crystal & space group & system & theory & result \\
\hline
GaAlN2 & Pmc21 & -2% biaxial strain in the (001) plane & r2SCAN meta-GGA & strain energy 13.54 meV atom⁻¹; average in-plane stress (tensile positive) -10.05 GPa \\
WZ InP & - & ε = +1.5% along [1$\bar{1}$00], all other strain components zero & SCAN+rVV10 & strain energy 1.441 meV atom⁻¹; σ (uniaxial, tension positive) 1.607 GPa \\